Calculations on Ti₂ZrHfP₂ in #107 with r²SCAN yield a width of the photon-energy range with hyperbolic dispersion of 0.00 eV and an average interband ε₂ between 800 and 2500 nm of 32.

Calculations on VMn4Ga3 in P4/mmm with r²SCAN yield a width of the photon-energy range with hyperbolic dispersion of 0.00 eV and an average interband ε₂ between 800 and 2500 nm of 29.

With r²SCAN, we obtain for Ga₆NiBa in #123 a width of the photon-energy range with hyperbolic dispersion of 0.00 eV and an average interband ε₂ between 800 and 2500 nm of 38.

With r²SCAN, we obtain for Al₅Rh₂Ba in #71 a width of the photon-energy range with hyperbolic dispersion of 0.00 eV and an average interband ε₂ between 800 and 2500 nm of 33.

With r²SCAN, we obtain for Sn₂AgPdSr in #119 a width of the photon-energy range with hyperbolic dispersion of 0.00 eV and an average interband ε₂ between 800 and 2500 nm of 14.

With r²SCAN, we obtain for Al₉Pt₂Sr₃ in #71 a width of the photon-energy range with hyperbolic dispersion of 0.00 eV and an average interband ε₂ between 800 and 2500 nm of 32.

Calculations on AlInMg₃ in #62 with r²SCAN yield a width of the photon-energy range with hyperbolic dispersion of 0.00 eV and an average interband ε₂ between 800 and 2500 nm of 69.

Calculations on Al₈Pd₃Sr₃ in #71 with r²SCAN yield a width of the photon-energy range with hyperbolic dispersion of 0.00 eV and an average interband ε₂ between 800 and 2500 nm of 32.